{"compound": "clean Ru(0001) against amorphous Al2O3 bearing 7.2 F/nm²", "system": "initial uptake of bis(cyclopentadienyl)ruthenium with no inhibitor, precursor partial pressure 10 Pa", "method": "transition-state theory on optB88-vdW//r²SCAN+rVV10 (no better than guessing on published processes)", "remark": "r2SCAN+rVV10 missed its lab check on sticking probabilities; first steps on ideal surfaces, not a film's selectivity; one patch of a glass that a learned potential made; the limits are for a further step that takes 1 s or no time; the slab has a lower form; this approach missed its lab check on selectivity; uptake on Ru(0001) may be too high; uptake on fluorinated Al2O3 may be too low", "lower limit of log10 of the uptake rate on Ru(0001) over that on fluorinated Al2O3 (150 °C)": 28.9, "lower limit of log10 of the uptake rate on Ru(0001) over that on fluorinated Al2O3 (250 °C)": 24.3, "lower limit of log10 of the uptake rate on Ru(0001) over that on fluorinated Al2O3 (350 °C)": 21.0, "upper limit of log10 of the uptake rate on Ru(0001) over that on fluorinated Al2O3 (150 °C)": 37.1, "upper limit of log10 of the uptake rate on Ru(0001) over that on fluorinated Al2O3 (250 °C)": 33.2, "upper limit of log10 of the uptake rate on Ru(0001) over that on fluorinated Al2O3 (350 °C)": 30.6}